Task: estimate the DFT-r2SCAN result for NbCoNi (No. 63).
Answer: elastic-constant Debye temperature TD 436.6 K

Q: What does DFT-r2SCAN give for Pt5Zn3 (Pbam) (on the lattice of Pt5Al3)?
A: The elastic-constant Debye temperature TD is 279.1 K.

Task: estimate the DFT-PBEsol result for CoNiAl2 (No. 11).
Answer: elastic-constant Debye temperature TD 486.3 K

Q: What does DFT-r2SCAN give for AgCdSbS4 (No. 82) (on the lattice of AgCdPS4)?
A: The elastic-constant Debye temperature TD is 157.1 K.

Task: estimate the DFT-PBEsol result for LaPdAl (No. 12).
Answer: elastic-constant Debye temperature TD 260.9 K

Task: estimate the DFT-PBEsol result for Pt3Cu3Ga2 (Pmmm).
Answer: elastic-constant Debye temperature TD 317.1 K

Task: estimate the DFT-HSE06 result for Mg3In2O6 (No. 160).
Answer: elastic-constant Debye temperature TD 480.4 K

Q: What does DFT-PBEsol give for La3Pd4Cu4 (No. 71)?
A: The elastic-constant Debye temperature TD is 221.9 K.

Task: estimate the DFT-HSE06 result for Mn3Cu2IrSi6 (No. 12).
Answer: elastic-constant Debye temperature TD 355.8 K

Q: What does DFT-PBEsol give for LaIrRhPt3 (No. 74)?
A: The elastic-constant Debye temperature TD is 310.3 K.

Task: estimate the r2SCAN+rVV10 result for CO (No. 225).
Answer: elastic-constant Debye temperature TD 1096 K
Experimentally, CO (α, Pa-3) has a Debye temperature of 103.3 K (calorimetric, low-temperature limit).

Q: What does DFT-HSE06 give for Ta5Mo2 (No. 12)?
A: The elastic-constant Debye temperature TD is 312.9 K.